Calculated properties

Calculations on RhSF (space group No. 156) (calculated at 600 K) with r2SCAN+rVV10 yield a κ-weighted median phonon group velocity for transport along the least conductive direction of 1.3 km/s and a median phonon scattering time for heat-carrying modes in the direction of poorest heat conduction of 20 ps.
With HSE06 with spin–orbit coupling, we obtain for Ag2SiP2 (space group No. 122) an undoped conductivity σ along lattice vector a divided by scattering time τ at 300 K of 6.9e-06 ×10¹⁸ per Ω m s, an undoped conductivity σ along lattice vector a divided by scattering time τ at 600 K of 0.0077 ×10¹⁸ per Ω m s, an undoped conductivity σ along lattice vector a divided by scattering time τ at 900 K of 0.10 ×10¹⁸ per Ω m s, a σ_c/τ (undoped, 300 K) of 5.1e-06 ×10¹⁸ per Ω m s, a σ_c/τ (undoped, 600 K) of 0.0054 ×10¹⁸ per Ω m s and a σ_c/τ (undoped, 900 K) of 0.068 ×10¹⁸ per Ω m s.